[r2SCAN] IrMnSrP2 (space group I-4m2), (100) face, slab thickness = 3.9 Å (remark: doubtful: it includes the strain energy of another functional's geometry): surface energy γ = 0.88 J/m^2
[PET-MAD-S 1.6 (machine-learned potential)] platinum ditelluride (space group P-3m1), bismuth substitutional on platinum (Bi_Pt), 1 in every 9 substituted: energy of substitution = 1.65 eV
[r²SCAN+rVV10] ZrNi4Cu (space group F-43m), neutral Ni vacancy, 24-atom cell, from the pure elements: energy of formation = 1.79 eV
[PBEsol] Nb6Mo5Co (space group C2/m): DOS near EF (about ±0.4 eV) = 0.689 states/eV per atom
[r2SCAN] Pb3Zr5 (space group P63/mcm): cell parameter a = 8.623 Å, cell parameter along the c axis = 5.870 Å; vs experiment: a = 8.529, c = 5.864 Å (D8_8)
[PBEsol] Ni9Ti2Y (space group R-3m): DOS near EF (about ±0.4 eV) = 1.122 states/eV per atom, G_Hill = 78.20 GPa, Young's modulus (Voigt–Reuss–Hill average) = 206.2 GPa, elastic constant C11 = 305.9 GPa, elastic constant C12 = 140.3 GPa, elastic constant C13 = 118.5 GPa
[HSE06] Nb2O2F3 (space group C2/c), (001) face, slab thickness = 10.7 Å: calculated minimum direct band gap = 1.084 eV
[HISS] ScSiSe3, thallium substitutional on silicon (Tl_Si) in a sheet, 1 in every 8 substituted: E_vac − E_VBM = 6.53 eV
[SevenNet-l3i5 (machine-learned potential)] C54-titanium disilicide, cerium substitutional on titanium (Ce_Ti), 1 in every 12 substituted: energy of substitution = 1.67 eV
[r2SCAN] tungsten trioxide (space group P-421m), neutral lithium interstitial defect (Li_i), periodic cell with 32 atoms: max. displacement of host atoms = 0.190 Å
[v2-sregTM] Nb2Mo2AlC3 (space group P63/mmc): DOS near EF (about ±0.4 eV) = 0.467 states/eV per atom
[optB88-vdW] Ga2RhSc3 (space group P4/mmm), (110) face, slab thickness = 9.3 Å: DOS near EF (about ±0.2 eV) = 0.760 states/eV per atom
[PBEsol+D3] AuKSeS (space group I4/m): calculated E_gap = 0.99 eV
[PBEsol] Sc4AsSe3 (space group I4/mmm), antimony substitutional on arsenic (Sb_As), 1 in every 4 substituted: energy of substitution = 1.23 eV
[PBEsol] ZnPdMgSr (space group R3m), potassium substitutional on strontium (K_Sr), 1 in every 13 substituted: DOS near EF (about ±0.4 eV) = 0.483 states/eV per atom
[HSE06] TaV5W4 (space group P4/mmm): calculated E_gap = 0.00 eV
[HSE06] Au5Y3 (space group P-62m): E_f = -0.85 eV/atom
[r2SCAN] LaIr4B4 (space group P42/n), Al substituting for B, 1 in 16: DOS near EF (about ±0.4 eV) = 0.281 states/eV per atom
[r2SCAN] NaFr2AsBr6 (space group Fm-3m), phosphorus substitutional on arsenic (P_As), 1 in every 4 substituted: energy of substitution = 0.91 eV
[HSE06] AgTe3I (space group Pmna): calculated largest gap near EF = 1.739 eV, calculated occupied-unoccupied gap = 1.739 eV
[r2SCAN] In2Zn4Zr3 (space group C2/m), (010) face, slab thickness = 6.6 Å: work function φ = 4.47 eV
[PBEsol] Pt12GaSn3 (space group P4/mmm), Au substituting for Pt (site 2 of 5), 1 in 24: DOS near EF (about ±0.4 eV) = 0.341 states/eV per atom
[r2SCAN] SnGe9Si6 (space group R3m), neutral missing germanium atom (v_Ge) (site 5 of 9), periodic cell with 48 atoms: average outward relaxation of the first-neighbor shell around the defect = -0.343 Å, max. displacement of host atoms = 0.367 Å
[r²SCAN+rVV10] InIr4Ca2Ge3 (space group C222): DOS near EF (about ±0.4 eV) = 0.397 states/eV per atom
[HSE06] Rh2CaGeP (space group I4mm), neutral missing calcium atom (v_Ca), 25-atom supercell, referenced to the pure elements (remark: doubtful: it includes the strain energy of another functional's geometry): energy of formation = 2.84 eV
[WC] Co4IrTi (space group F-43m): magnetic moment per atom = 0.99 Bohr magnetons per atom
[MVS] Ni8Sb (space group I4/mmm), neutral missing nickel atom (v_Ni) (next to 11 Ni and 1 Sb), periodic cell with 27 atoms: DOS near EF (about ±0.4 eV) = 1.247 states/eV per atom, spin polarisation near the Fermi level = -70.45 %, total magnetization of the cell = 12 μ_B, maximum local spin moment = 0.710 μ_B
[r2SCAN] CuRhMg2Ba4 (space group P-6m2): cell parameter a = 4.661 Å, cell parameter along the c axis = 17.56 Å
[EV93] Sr2Sb (space group I4/mmm), (100) surface, 4.9 Å film: E_vac − E_VBM = 2.13 eV
[HSE06] Cd4MnSe4Te (space group I-4), I substituting for Te, 1 in 4: calculated largest gap near EF = 1.238 eV, maximum local spin moment = 4.493 μ_B
[PET-OMat-S (machine-learned potential)] ZnNi5Pt6 (space group Immm): incompressibility = 203 GPa
[BEEF-vdW] Ga2InCa5 (space group Fmmm): DOS near EF (about ±0.4 eV) = 0.833 states/eV per atom